Computed values

r2SCAN+rVV10 predicts that initially clean β-Si3N4(10-10) with 4.5 N/nm² replaced by Cl (3 Cl per N) (1.32 nm² cell) (remark: a rebuilt layer, which a real surface needn't reach; from a provisional projection) has a mean Cl-Si ICOHP for added Cl bonded to 1 Si of -7.78 eV and an ICOBI_avg (Cl–Si) for added Cl with 1 Cl–Si bonds of 0.89.

r2SCAN+rVV10 gives Si(111), with one Cl on each top Si atom, after adsorbing 10.4 Cl per nm² (1.15 nm² cell) (remark: a rebuilt layer, which a real surface needn't reach; from a provisional projection) a mean Cl-Si ICOHP for added Cl bonded to 1 Si of -7.08 eV and an ICOBI_avg (Cl–Si) for added Cl with 1 Cl–Si bonds of 0.89.